Q: What does PBE give for a neutral hafnium-site vacancy (V_Hf) (site 1 of 3) in monoclinic Hf3Zr2C2N3 (space group Cm) (calculated in a cell of 30 atoms)?
A: The average outward displacement of the defect's nearest neighbors is 0.120 Å and the largest displacement of a host atom is 0.137 Å.

Q: What does r²SCAN give for a neutral gallium-site vacancy (V_Ga) in tetragonal ordered Sc0.75Ga0.25N (space group P4/mmm) (calculated in a cell of 32 atoms)?
A: The average outward displacement of the defect's nearest neighbors is 0.182 Å and the largest displacement of a host atom is 0.206 Å.

Q: What does PBE+D3(BJ) give for a neutral tellurium-site vacancy (V_Te) in trigonal Hf2ZrS5Te (space group P3m1) (calculated in a cell of 36 atoms)?
A: The average outward displacement of the defect's nearest neighbors is -0.016 Å and the largest displacement of a host atom is 0.074 Å.

Q: What does PBEsol give for a neutral Ti vacancy (site 1 of 2) in BaSrTi2O6 (space group Cm) (30-atom cell)?
A: The average outward displacement of the defect's nearest neighbors is 0.131 Å and the largest displacement of a host atom is 0.258 Å.

Q: What does PBEsol give for a neutral tellurium-site vacancy (V_Te) in rhombohedral ordered In0.5Ga0.5Te (space group R-3m) (calculated in a cell of 28 atoms)?
A: The average outward displacement of the defect's nearest neighbors is 0.098 Å and the largest displacement of a host atom is 0.146 Å.

Q: What does PBEsol give for a neutral Pt-on-Si antisite in PtPdSi (space group I-4m2) (24-atom cell)?
A: The average outward displacement of the defect's nearest neighbors is 0.120 Å and the largest displacement of a host atom is 0.128 Å.

Task: estimate the PBE result for a neutral Zn vacancy in Mg3Zn2O5 (space group C2/m) (30-atom cell).
Answer: average outward displacement of the defect's nearest neighbors 0.132 Å and largest displacement of a host atom 0.162 Å

Task: estimate the PBEsol result for neutral antisite cadmium on the zinc sublattice (Cd_Zn) in trigonal ordered Cd0.75Zn0.25S (space group P3m1) (calculated in a cell of 32 atoms).
Answer: average outward displacement of the defect's nearest neighbors 0.139 Å and largest displacement of a host atom 0.156 Å

Q: What does PBEsol give for neutral antisite hafnium on the zirconium sublattice (Hf_Zr) in orthorhombic HfZrO3S (space group Pmm2) (calculated in a cell of 24 atoms)?
A: The average outward displacement of the defect's nearest neighbors is -0.015 Å and the largest displacement of a host atom is 0.018 Å.

Task: estimate the PBE+D3(BJ) result for neutral antisite selenium on the gallium sublattice (Se_Ga) (site 2 of 2) in 3R-GaSe (28-atom supercell at -1% (0001) epitaxial strain).
Answer: average outward displacement of the defect's nearest neighbors 0.197 Å and largest displacement of a host atom 0.335 Å

Task: estimate the PBEsol result for a neutral copper-site vacancy (V_Cu) in 2H-CuInO2 (space group P6_3/mmc) (calculated in a cell of 32 atoms).
Answer: average outward displacement of the defect's nearest neighbors 0.080 Å and largest displacement of a host atom 0.170 Å

Task: estimate the PBE result for a neutral Pt vacancy in PtPdGe2 (space group Pmn21) (32-atom cell).
Answer: average outward displacement of the defect's nearest neighbors -0.066 Å and largest displacement of a host atom 0.170 Å

Q: What does PBE give for neutral antisite silver on the arsenic sublattice (Ag_As) (next to 6 Ag and 3 Na) in trigonal Na3Sc3Ag6As4P2 (space group P321) (calculated in a cell of 36 atoms)?
A: The average outward displacement of the defect's nearest neighbors is 0.049 Å and the largest displacement of a host atom is 0.083 Å.

Q: What does rev-vdW-DF2 give for a neutral W-on-Se antisite in WMoSeTe3 (space group P3m1) (24-atom cell)?
A: The average outward displacement of the defect's nearest neighbors is -0.168 Å and the largest displacement of a host atom is 0.171 Å.

Task: estimate the PBE result for neutral antisite hafnium on the niobium sublattice (Hf_Nb) in tetragonal hafnium niobium oxide (HfNbO4) (space group P-4m2) (calculated in a cell of 24 atoms).
Answer: average outward displacement of the defect's nearest neighbors 0.088 Å and largest displacement of a host atom 0.118 Å

Task: estimate the PBE result for a neutral nitrogen-site vacancy (V_N) (site 6 of 6) in triclinic Y2Ga2AlInN6 (space group P1) (calculated in a cell of 36 atoms).
Answer: average outward displacement of the defect's nearest neighbors -0.024 Å and largest displacement of a host atom 0.279 Å